Computed values

Calculations on interstitial O in amorphous In-Ga-Zn-O with an In:Ga:Zn atomic ratio of 1:2:1 (site that forms a peroxide in charge state 0, with one O bonded to Zn at 2.03 Å and In at 2.17 Å and the other to In at 2.18, 2.25 and 2.52 Å) with HSE (remark: a learned potential made the glass; not checked against measurements, and a related check on crystals missed; a single hole may be bound too weakly; one site in one model) yield a charge-state transition level (0/-1) under the CBM of 1.18 eV, a charge-state transition level (-1/-2) under the CBM of 1.68 eV, a charge-state transition level (0/-1) referenced to the VBM of 1.55 eV and a charge-state transition level (-1/-2) referenced to the VBM of 1.05 eV.
Calculations on gaseous SiH2Me2 (name: dimethylsilane) with PBE0-D3(BJ)//ωB97X-D3(BJ) (remark: not checked against measurements) yield a vertical ionization energy of 10.91 eV and an AIE of 9.87 eV.
With HSE06 on r2SCAN geometries, we obtain for an O atom (bonded to 2 In and 2 Zn at 1.98 to 2.25 Å) in amorphous In-Ga-Zn oxide (In:Ga:Zn = 5:1:3) (defect-free, quenched sample 2) (remark: such values missed their lab check; a learned potential made the glass; the sign means little, as η is near 1) a ¹⁷O quadrupole coupling C_Q (eQV_zz/h) of -2.61 MHz.
With HISS + transition-state theory with a kT/h prefactor, we obtain for an O vacancy near the SiO$_{2}$/Si$_{0.5}$Ge$_{0.5}$(001) interface, with Si$_{0.5}$Ge$_{0.5}$ strained to Si (0.9 Å into the Si0.5Ge0.5 from interface 1, total charge 0, reaction: Si-Si + H2 → Si-H + H-Si) (remark: one path at one site in one model; the reactants have a lower arrangement; not checked against measurements) a log10 of the ZPE-corrected forward rate constant in s⁻¹ at 125 °C of -6.5 and a log10 of the ZPE-corrected forward rate constant in s⁻¹ at 400 °C of 1.7.
With GGA-PBEsol, we obtain for Pca2₁ Hf$_{0.5}$Zr$_{0.5}$O$_{2}$ with 6.25% La on cation sites, compensated by vacancies on 1.56% of O sites (epitaxially strained to the (001) plane of the polar phase at 0% biaxial strain, in its own lowest-energy orientation, single Hf$_{15}$Zr$_{15}$La$_{2}$O$_{63}$ SQS) (remark: not checked against measurements) a theoretical bandgap energy (counting any defect levels) of 3.47 eV.
Calculations on a free-standing (111) film of 4 cation layers cut from polar orthorhombic (Pca21) HfO2 (polar axis c, bare) with r2SCAN+rVV10 (remark: not checked against measurements; includes the effect of the field from its faces' net charge) yield an excess stress per surface in the direction of the 7.11 Å cell edge (positive values tensile) of 3.47 N/m, a surface excess stress per side of the slab, at right angles to the 7.11 Å cell axis (negative if compressive) of 3.27 N/m and a magnitude of the shear component of the excess stress per face along the 7.11 Å axis of 0.14 N/m.
With CCSD(T)//ωB97X-D3(BJ), we obtain for the gas-phase DEA reaction O$_{2}$CH + e⁻ → HCO + O⁻ (parent molecule: the neutral radical of the formato ligand) (remark: not checked against measurements) a thermodynamic threshold energy at 0 K of 2.73 eV.
Calculations on gaseous NbH5 (name: niobium pentahydride) with ωB97M-V//ωB97X-D3(BJ) yield a H 1s contribution to the orbital from which the electron is removed in vertical ionisation of 57 %, a Nb 4d contribution to the orbital from which the electron is removed in vertical ionisation of 39 % and a r$_{rms}$ of the orbital vacated on vertical ionisation of 1.5 Å.
Calculations on Hf(NH)I$_{2}$* → HfI$_{2}$* + NH* on Hf/N-terminated HfN(100) with rev-vdW-DF2 (remark: this method missed its lab check; the program warned about an electronic state) yield a barrier height from the adsorbed reactant to the transition state of 2.19 eV.
Calculations on the reaction RhCl(PF3)* → Rh(PF3)* + Cl* on Rh(211) with rev-vdW-DF2 (remark: this method missed its lab check) yield a barrier height from the adsorbed reactant to the transition state of 0.01 eV.
Calculations on an inhibitor layer of butylphosphonic acid (bound by BuPO3H2 → PC4H10O3* + ½ H2) on Mo(110) (clean surface) (simulation cell cross-section 1.54 nm²) with r2SCAN+rVV10 (remark: this method missed its lab check on layers' densities and losses) yield a reaction energy per added molecule from 3.9 to 4.6 per nm² of -3.22 eV, a reaction energy per added molecule from 4.6 to 5.2 per nm² of -2.06 eV and a reaction energy per added molecule from 5.2 to 5.9 per nm² of -1.24 eV.
Calculations on an In monovacancy (VIn) in ZnGaInO$_{4}$ [P2/m] (Ga and Zn ordered in rows, charge -3, on the In site with 6 O at 2.15 to 2.21 Å, atom: Zn with 5 O at 1.88 to 2.39 Å, 3.5 Å from the defect) with HSE06 ΔSCF on r2SCAN geometries (remark: such values missed their lab check, which had only other elements) yield a ΔE$_{B}$(Zn 2p) relative to the perfect crystal of -0.93 eV.
Calculations on [AsO$_{2}$(OH)$_{2}$]⁻ + C$_{2}$H$_{4}$O$_{2}$ = [AsO$_{2}$(C$_{2}$H$_{3}$O$_{2}$)(OH)]⁻ + H$_{2}$O (aqueous) (ligand, in any protonation state: acetate) with LC-ωPBE-D3(BJ)/SMD//B3LYP-D4 with no outer waters (remark: not checked against measurements, and ωB97M-V/SMD's mean absolute error on binding constants is 8.1 log units) yield a base-10 logarithm of the equilibrium constant at 25 °C of -4.3.
With LC-ωPBE, we obtain for a Si dangling bond (backed by three O) near the interface of SiO2 on Si(001) (model 4) (3.3 Å into the amorphous SiO2 from interface 1, total charge 0, reaction: Si• + H2 → Si-H + H) (remark: one path at one site in one model; the products have a lower arrangement; the same calculation in HSE06 missed its lab check) an E$_{FS}$ relative to neutral DB + H$_{2}$(g) of 0.35 eV.
With r2SCAN-D4//ωB97X-D3(BJ), we obtain for the gas-phase abstraction Ru(CH2CHCHCH2)(PhEt) + Cl → Ru(cyclo[C(CH2CH2)CHCHCHCHCH])(CH2CHCHCH2) + HCl (PhEt: ethylbenzene) (remark: the same calculation in ωB97M-V missed its lab check on transition metals' reaction enthalpies) a ΔH$_{rxn}$ at 298 K of -26.0 kJ mol⁻¹.
With scalar-relativistic LDA, we obtain for an isolated system of two neutral rhodium atoms (lowest-energy electronic solution found, classical scattering integral over the repulsive part of the pair potential, energy as E$_{CM}$) (remark: not checked against measurements) a diffusion cross section at 100 eV of 4.51 Å², a diffusion cross section at 300 eV of 3.02 Å², a diffusion cross section at 1000 eV of 1.80 Å² and a diffusion cross section at 3000 eV of 0.990 Å².